Al3As2N in Cmc21 by PET-OMAD-S (machine-learned potential) → modulus of rigidity (Hill average) 47.94 GPa, isotropic Young's modulus in the Voigt–Reuss–Hill (VRH) scheme 123.7 GPa, maximum zone-centre vibrational frequency of the computational cell 608.0 cm^-1, formation energy referenced to the P63mc phases of AlN and AlAs 119.3 meV per atom, VRH Poisson's ratio 0.290, polycrystalline longitudinal elastic wave velocity v_l 6.482 km/s
SbAsP6 in R3 by DFT (LDA) → modulus of rigidity (Hill average) 18.43 GPa, isotropic Young's modulus in the Voigt–Reuss–Hill (VRH) scheme 48.48 GPa, elastic constant C11 75.44 GPa, elastic constant C12 38.46 GPa, elastic constant C13 32.05 GPa, elastic constant C33 49.52 GPa
L10 PdCu by PET-OMAD-S (machine-learned potential) → modulus of rigidity (Hill average) 47.60 GPa, isotropic Young's modulus in the Voigt–Reuss–Hill (VRH) scheme 130.5 GPa, ΔE relative to the CsCl-type structure 0.33 meV per atom, VRH Poisson's ratio 0.370
Au₃Sn₆BiSb₂ in C2/m by PET-OMat-S (machine-learned potential) → modulus of rigidity (Hill average) 23.58 GPa, isotropic Young's modulus in the Voigt–Reuss–Hill (VRH) scheme 62.23 GPa, maximum zone-centre vibrational frequency of the computational cell 118.6 cm^-1, formation energy referenced to the R3̄m phases of AuSn₂Sb and AuSn₂Bi -0.678 meV per atom, VRH Poisson's ratio 0.320, polycrystalline longitudinal elastic wave velocity v_l 3.135 km/s
SrMg₂PtPb in I4mm by MACE-MPA-0 (machine-learned potential) (remark: doubtful: it relaxed to a cell whose proportions differ from the given one's by over 8%) → modulus of rigidity (Hill average) 16.33 GPa, isotropic Young's modulus in the Voigt–Reuss–Hill (VRH) scheme 43.16 GPa, elastic constant C11 47.23 GPa, elastic constant C12 37.04 GPa, elastic constant C13 31.76 GPa, elastic constant C33 69.09 GPa
PbCdSn₂Te₄ in P2/m by DFT (PBEsol) → modulus of rigidity (Hill average) 21.72 GPa, isotropic Young's modulus in the Voigt–Reuss–Hill (VRH) scheme 56.58 GPa, VRH Poisson's ratio 0.303, polycrystalline longitudinal elastic wave velocity v_l 3.257 km/s, S-wave velocity of the polycrystalline material 1.733 km/s, Debye temperature from elastic constants 184.2 K
Hg₂SnPbAs₄ in I4̄2m by SevenNet-0 (machine-learned potential) → modulus of rigidity (Hill average) 9.10 GPa, isotropic Young's modulus in the Voigt–Reuss–Hill (VRH) scheme 25.45 GPa, elastic constant C11 50.51 GPa, elastic constant C12 37.18 GPa, elastic constant C13 37.20 GPa, elastic constant C33 49.08 GPa
lutetium arsenate in I4₁/amd by DFT (r2SCAN) → modulus of rigidity (Hill average) 69.78 GPa, isotropic Young's modulus in the Voigt–Reuss–Hill (VRH) scheme 181.9 GPa, elastic constant C11 276.2 GPa, elastic constant C12 48.62 GPa, elastic constant C13 104.0 GPa, elastic constant C33 352.7 GPa
Ru₅Pt in P6̄m2 by MACE-MPA-0 (machine-learned potential) → modulus of rigidity (Hill average) 174.5 GPa, isotropic Young's modulus in the Voigt–Reuss–Hill (VRH) scheme 443.7 GPa, elastic constant C11 611.1 GPa, elastic constant C12 204.9 GPa, elastic constant C13 180.0 GPa, elastic constant C33 558.6 GPa
ScPt₂Si₂ in C2/m by MACE-MPA-0 (machine-learned potential) → modulus of rigidity (Hill average) 58.65 GPa, isotropic Young's modulus in the Voigt–Reuss–Hill (VRH) scheme 157.8 GPa, VRH Poisson's ratio 0.345, polycrystalline longitudinal elastic wave velocity v_l 5.048 km/s, S-wave velocity of the polycrystalline material 2.457 km/s, Debye temperature from elastic constants 320.9 K
LiYAuGa in F4̄3m by MACE-MPA-0 (machine-learned potential) → modulus of rigidity (Hill average) 25.40 GPa, isotropic Young's modulus in the Voigt–Reuss–Hill (VRH) scheme 69.14 GPa, elastic constant C11 109.1 GPa, elastic constant C12 69.83 GPa, elastic constant C44 30.16 GPa, VRH Poisson's ratio 0.361
HfWTiN₃ in P3̄m1 by PET-OMAD-S (machine-learned potential) → modulus of rigidity (Hill average) 107.3 GPa, isotropic Young's modulus in the Voigt–Reuss–Hill (VRH) scheme 287.0 GPa, elastic constant C11 414.2 GPa, elastic constant C12 191.6 GPa, elastic constant C13 263.8 GPa, elastic constant C33 370.7 GPa